First-principles data

DFT (LDA) predicts that the (100) surface of Zr2RhAu6 (C2/m) (12.0 Å film) has a vacuum work function of 4.90 eV.

DFT-HSE06 gives the (10-11) face of HgBi2 (P-3m1, no. 164) (film 9.4 angstroms in thickness) a vacuum work function of 4.05 eV.

DFT-HSE06 gives the (11-20) face of La3Bi2Te (P-3m1, no. 164) (film 4.6 angstroms in thickness) a vacuum work function of 2.96 eV.

DFT (LDA) predicts that the (101) surface of V3Cr2Ru (P4/mmm) (11.0 Å film) has a vacuum work function of 3.72 eV.

HSEsol predicts that the (001) face of ZrVSe4 (P21, no. 4) (film 13.1 angstroms in thickness) has a vacuum work function of 5.04 eV.

DFT-r2SCAN gives Al substituting for Mo in a sheet of MoTe2 (11.1% Al) a vacuum work function of 4.90 eV.

r²SCAN+rVV10 predicts that the (010) face of Sc7Co2S2 (Imm2, no. 44) (film 13.5 angstroms in thickness) has a vacuum work function of 3.92 eV.

DFT-r2SCAN predicts that the (110) face of Mg2PtSn (P4/mmm, no. 123) (film 8.9 angstroms in thickness) has a vacuum work function of 4.03 eV.

HISS gives the (101) face of ScHf4Zn5 (P4/mmm, no. 123) (film 9.6 angstroms in thickness) a vacuum work function of 3.82 eV.

DFT-r2SCAN gives the (110) surface of WMn2Si (Fm-3m) (4.1 Å film) (remark: doubtful) a vacuum work function of 4.86 eV.

r²SCAN+SOC gives the (10-10) face of HfRhGe (P-62m, no. 189) (film 11.3 angstroms in thickness) a vacuum work function of 3.99 eV.

DFT-HSE06 gives the (001) face of Nb2Ni7 (C2/m, no. 12) (film 17.6 angstroms in thickness) a vacuum work function of 4.94 eV.

HISS gives the (010) face of Pd5CuGa6 (Cmmm, no. 65) (film 19.5 angstroms in thickness) a vacuum work function of 4.83 eV.

DFT (LDA) predicts that the (110) face of Ti3GaO (Cmcm, no. 63) (film 11.8 angstroms in thickness) has a vacuum work function of 3.53 eV.

DFT-PBEsol gives the (0001) face of MgCu2Zn4 (R-3m, no. 166) (film 6.2 angstroms in thickness) a vacuum work function of 4.30 eV.

vdW-DF3-opt2 predicts that a (100) film of HfZrMo (about 8 Å thick, with Ti for the outermost Zr) has a vacuum work function of 3.71 eV.

DFT (LDA) gives the (10-11) face of RhPt4 (R-3m, no. 166) (film 9.5 angstroms in thickness) a vacuum work function of 5.66 eV.

SCAN+rVV10 gives the (010) surface of Ti5Sb (Cmmm) (13.0 Å film) a vacuum work function of 4.53 eV.

DFT-r2SCAN predicts that a (110)-oriented film of Ti5In4 (approximately 7 Å thick) has a vacuum work function of 4.37 eV.

DFT (LDA) predicts that a (001) film of Sc2ZrN3 (about 10 Å thick ({110} on the underlying cubic axes), with In for the outermost Sc) has a vacuum work function of 4.76 eV.

DFT-PBEsol gives the (001) face of Ta5Ru6Ni (Immm, no. 71) (film 6.4 angstroms in thickness) a vacuum work function of 4.87 eV.

WC gives the (100) face of SrNiGe2 (Cmmm, no. 65) (film 6.2 angstroms in thickness) a vacuum work function of 3.38 eV.

DFT (LDA) gives the (100) face of Y2RhSn (P21/m, no. 11) (film 11.6 angstroms in thickness) a vacuum work function of 3.98 eV.

DFT-PBEsol gives a (001)-oriented film of In6GaBi2 (roughly 8 angstroms thick, using the ordered phase's crystallographic axes) a vacuum work function of 3.73 eV.

DFT (LDA) gives the (10-10) surface of Hf2As (P-62m) (12.5 Å film) a vacuum work function of 4.16 eV.

DFT-r2SCAN gives the (001) face of ZrNi2Ge3 (I4/mmm, no. 139) (film 11.9 angstroms in thickness) a vacuum work function of 5.25 eV.

MS-B86bl gives the (101) face of V5Mo4Rh (P4/mmm, no. 123) (film 11.9 angstroms in thickness) a vacuum work function of 3.47 eV.

DFT-PBEsol gives the (110) face of Zr2Pt2AlBi (I-42d, no. 122) (film 6.7 angstroms in thickness) a vacuum work function of 4.03 eV.

DFT-r2SCAN predicts that the (010) face of CoPdNi3 (Cm, no. 8) (film 3.8 angstroms in thickness) has a vacuum work function of 4.38 eV.

TM predicts that a (001)-oriented film of Ba3Au2Ge4 (ca. 9 Å thick, in the ordered crystal's own setting, outermost Ba sites occupied by Sr) has a vacuum work function of 3.61 eV.

DFT-PBEsol gives the (110) face of CaMgAgGa (F-43m, no. 216) (film 12.2 angstroms in thickness) a vacuum work function of 3.41 eV.

DFT (LDA) gives the (110) face of Heusler TiCo2Al (Fm-3m, no. 225) (film 8.1 angstroms in thickness) a vacuum work function of 4.87 eV.